{"compound": "GeS₂ glass", "system": "reaction S-S + HF → S-F + H-S of one molecule with one S-S bond, at one 2.05 Å bond picked for a low transition state and as typical, with the attacked S bonded to 1 S and 1 Ge, and the leaving S to 1 S and 1 Ge at an angle of 100° to the bond, before the molecule comes", "method": "r2SCAN+rVV10", "remark": "a learned potential made the glass", "Bader charge of the attacked S [e]": -0.32, "Bader charge of the leaving S [e]": -0.31}